DFT results

compound  space group  case  functional  remark  result
a-Al2O3 surface covered with fluorine at 7.2 atoms/nm²  -  reaction Ru(tmm)(CO)3 → Ru(tmm)(CO)2* + CO (Ru(tmm)(CO)3 = tricarbonyl(trimethylenemethane)ruthenium), 1.11 nm² cell  ωB97M-V//r2SCAN+rVV10  r2SCAN+rVV10 missed its lab check on barriers; one patch of a glass that a learned potential made; the slab has a lower form  activation energy Ea referenced to the adsorbed state 1.55 eV; ETS relative to the separated reactants 0.50 eV
diamond cubic Si  No. 227  C_Si-Pt_Si associate, charge -1, spin 1/2, about Cs symmetry, nucleus: C with 3 Si at 1.93 Å and 1 Pt at 2.19 Å, part of the defect, 2.19 Å from the atom with the most spin  HSE06 hybrid DFT  -  smallest-magnitude principal value of the ¹³C hyperfine tensor -1.18 MHz; ¹³C hyperfine principal value A2 (intermediate in magnitude) -7.78 MHz; largest-magnitude principal value of the ¹³C hyperfine tensor -8.67 MHz; core-polarization correction to the ¹³C Fermi-contact hyperfine coupling -1.11 MHz
CH3CH2NHCH3* -> CH3CHNHCH3* + H* on δ-Ni2Si(100) with Ni termination, in the b < a < c setting  -  -  harmonic transition-state theory on RPBE//rev-vdW-DF2  -  log10 k_fwd (s⁻¹) at 200 °C 1.7; log10 k_fwd (s⁻¹) at 300 °C 3.7; log10 k_fwd (s⁻¹) at 400 °C 5.1; common logarithm of the rate constant of the back reaction in s⁻¹ per site, at 300 °C and unit coverages 8.6; log₁₀ of the surface reaction probability per collision from the gas phase at 300 °C -8.8
the reaction SiCl2* → SiCl* + Cl* on Si-terminated hexagonal MoSi2(10-11)  -  -  r2SCAN+rVV10//rev-vdW-DF2  the same calculation in rev-vdW-DF2 missed its lab check; the saddle has no imaginary mode on a rigid slab; the surface itself rearranges  activation barrier relative to the adsorbed reactant 0.24 eV; apparent activation energy relative to the gas-phase reactant -2.51 eV
interstitial O in a non-crystalline In-Ga-Zn mixed oxide (In:Ga:Zn = 1:3:6 by moles of metal)  -  at a site where it rests at charge 0 as a peroxide ion, with O bonded to Zn at 1.97 Å, In at 2.19 Å, and O bonded to Ga at 1.86 Å, Zn at 2.13 Å, Zn at 2.23 Å  HISS  a learned potential made the glass; not checked against measurements, and a related check on crystals missed; a single hole may be bound too weakly; one site in one model; a lower form of another sort isn't counted  effective U of the defect -1.36 eV
a shorted capacitor of wurtzite Al0.67Sc0.33N (0001) between Al(111) electrodes  -  8 cation planes thick, ordered alloy with zigzag chains of the rarer cation, fcc Al strained to fit the film, abrupt single-domain model, with 1 N added for each outermost cation at its top interface, polarized toward the top interface  r2SCAN+rVV10  not checked against measurements; an electrode reconstructed; an electrode reconstructed in the reference capacitor; includes any change in the interface's reconstruction  uncorrected E_form relative to the stoichiometric interface, with the nitrogen chemical potential set by N2 at 0 K -2.53 eV per N added
missing O atom near the interface of SiO2 with 4H-SiC(11-20)  -  1.7 Å into the amorphous SiO2 from interface 2, at a site bonded to 2 Si  HISS  one site in one model; the defect moves or rebonds away from this site; the same calculation in HSE06 missed its lab check  +2/0 CTL referenced to the 4H-SiC VBM 1.39 eV
H interstitial in an amorphous Ga-Zn mixed oxide (Ga:Zn = 2:1 by moles of metal)  -  charge -1, as a hydroxyl whose O is bonded to Ga at 1.86 Å, Ga at 1.93 Å, with the next O 1.66 Å from H  r2SCAN meta-GGA  a learned potential made the glass; this method's wavenumbers just missed their lab check  ω(O-H), harmonic stretch 3129 cm-1; d(O–H) 0.994 angstrom; Bader charge of H 0.64 e
self-trapped holes (a peroxide at charge +2) in amorphous In-Zn oxide (In:Zn = 1:2)  -  on atoms within a few Å of an O site at the top of the valence band, originally bonded to Zn at 1.92 Å, Zn at 1.94 Å, In at 2.09 Å, Zn at 2.10 Å, Fermi level at the conduction band minimum, against the perfect film  HSE06 (relaxed in HSE06)  a learned potential made the glass; not checked against measurements, and a related check on crystals missed; one site in one model  formation energy in charge state +2 2.96 eV
interstitial Cl in a non-crystalline In-Ga-Zn mixed oxide (In:Ga:Zn = 1:2:1 by moles of metal)  -  at a site where it rests at charge -1 as a chloride ion, with Cl bonded to Zn at 2.41 Å, Ga at 2.43 Å, Fermi level at the conduction band minimum, against ½Cl2  DD-PBE0  a learned potential made the glass; not checked against measurements; one site in one model; includes a lasting rearrangement of the glass  formation energy in charge state -1 -1.16 eV
first intermediate along the Si–N bond-breaking pathway for Si(NH2)2F-NHSiH3 (SiN_x cluster model) + H3PO4 in water  -  1 further explicit water, etchant at 1 mol/L, associative path; at this point: adduct  ωB97M-V/SMD//B3LYP-D4  -  WBI(Si–N_leaving) 0.80; q_IAO(central Si) 1.80 e; leaving-nitrogen IAO charge -1.18 e; Si-O Wiberg bond order (new bond) 0.50
β-WB  No. 63  (001) top surface, current in that plane and perpendicular to [100], single crystal with fully diffuse surfaces  r2SCAN + a Boltzmann size-effect model  not checked against measurements; its bulk resistivity comes from a calculation that missed its lab check  square-wire resistivity at 295 K and 5 nm linewidth 28.0 μΩ-cm; square-wire resistivity at 295 K and 10 nm linewidth 19.8 μΩ-cm; square-wire resistivity at 295 K and 20 nm linewidth 15.8 μΩ-cm